DFT results

Hf$_{4}$SeTa$_{4}$Te$_{3}$ (#107) by rVV10 → E$_{f}$ -0.46 eV per atom
AgAu$_{2}$Zn (#123) by PET-MAD-S 1.6 (machine-learned potential) → E$_{f}$ -0.15 eV per atom
Os4Ga (I4/m) by optPBE-vdW → E$_{f}$ 0.24 eV per atom
IrSnY (#62) by r2SCAN → E$_{f}$ -0.92 eV per atom
Cd$_{2}$Pb$_{4}$SeTe$_{5}$ (#12) by PET-MAD-S 1.6 (machine-learned potential) → E$_{f}$ -0.50 eV per atom
BiHf$_{4}$Ni$_{4}$Sb$_{3}$ (#42) by r2SCAN+D3(BJ) → E$_{f}$ -0.43 eV per atom
PtSiTa (#62) by optPBE-vdW (remark: doubtful: it includes the strain energy of another functional's geometry) → E$_{f}$ -0.61 eV per atom
LiLuS$_{2}$ (#141) by PET-OMAD-S (machine-learned potential) → E$_{f}$ -1.73 eV per atom